First-principles data

crystal; space group; case; method; remark; highest Γ-point phonon frequency [cm^-1]
half-Heusler BiCoHf; F-43m; -; WC; without LO-TO splitting; 219
PbAl2SnO6; P4/mmm; -; DFT-PBE; without LO-TO splitting; 797
CGe5Si4Sn2; P3m1; -; PET-OMat-S (machine-learned potential); without LO-TO splitting; 716
Al2Cl8KTl; Cmmm; -; PET-MAD-S 1.6 (machine-learned potential); without LO-TO splitting; 382
WMoS4; -; sheet; rev-vdW-DF2; without LO-TO splitting; 450
Ta2O5; Cmmm; -; DFT-PBE; without LO-TO splitting; 827
F4GaRb; I-4m2; -; DFT (LDA); without LO-TO splitting; 624
Ag3BrCl2; I4/mmm; -; DFT-PBE; without LO-TO splitting; 165
B1 LaTe; -; -; DFT-PBE; without LO-TO splitting; 146
MgO4Zn3; P3m1; -; rigid-ion Morse (force field); without LO-TO splitting; 678
N2NbTa; P4/mmm; -; PET-OMat-S (machine-learned potential); without LO-TO splitting; 432
As2NbTa; Imm2; +0.5% biaxial strain in the (001) plane; DFT-r2SCAN; without LO-TO splitting; 263